fluorinated β-Ga2O3(010) with 11.6×10¹⁴ F/cm², reaction Ga(OCH3)2* + F* + Si(CH3)3(OCH3)(g) → Ga(OCH3)3* + SiF(CH3)3(g) at a top Ga atom (originally bonded to 3 F and 2 O), surface unit cell of 1.37 nm² | r²SCAN+rVV10 (remark: not checked against measurements; a state may be metastable; the surface is metastable, as it has a lower form) | ΔE_rxn for the ligand-uptake step -0.43 eV
β-ZrF4(100), reaction Zr* + PMe3(g) → Zr(PMe3)* at a top Zr atom (originally bonded to 6 F), 1.54 nm² cell | rev-vdW-DF2//r²SCAN+rVV10 (remark: not checked against measurements) | ΔE_rxn for the ligand-uptake step -1.44 eV
fluorinated α-phase Al2O3(0001) with 10.2 F per square nanometre, reaction Al(NH3)* + NH3(g) → Al(NH3)2* at a top Al atom (originally bonded to 3 F and 3 O), reconstructed surface, 1.37 nm² cell | HSE06-D3(BJ)//r²SCAN+rVV10 (remark: not checked against measurements; a state may be metastable; the starting site has a lower form; the surface has many rebuilt forms, and lower ones may exist) | ΔE_rxn for the ligand-uptake step -1.02 eV
LaCl3(10-10), reaction La* + pyridine(g) → La(py)* (py = pyridine) at a top La atom (originally bonded to 8 Cl), 1.96 nm² cell | RPBE//r²SCAN+rVV10 (remark: not checked against measurements) | ΔE_rxn for the ligand-uptake step -0.47 eV